2D heterostructure Sb$_2$Te$_3$/MgPSe$_3$
functional: r²SCAN+rVV10 with HSE06 band edges
remark: this method failed a lab check: barrier for holes
valence band offset of MgPSe$_3$ with respect to Sb$_2$Te$_3$: -1.435 eV

2D heterostructure Sb$_2$Te$_3$/ZrSe$_3$
functional: r²SCAN+rVV10 with HSE06 band edges
remark: this method failed a lab check: barrier for holes
valence band offset of ZrSe$_3$ with respect to Sb$_2$Te$_3$: -0.556 eV

PtS2 on Mo0.75W0.25Se2
functional: r²SCAN+rVV10 with HSE06 band edges
remark: this method failed a lab check: barrier for holes
valence band offset of Mo$_{0.75}$W$_{0.25}$Se$_2$ with respect to PtS$_2$: 1.282 eV

2D heterostructure Sb$_2$Te$_2$Se/InSe
functional: r²SCAN+rVV10 with HSE06 band edges
remark: this method failed a lab check: barrier for holes
valence band offset of InSe with respect to Sb$_2$Te$_2$Se: -1.215 eV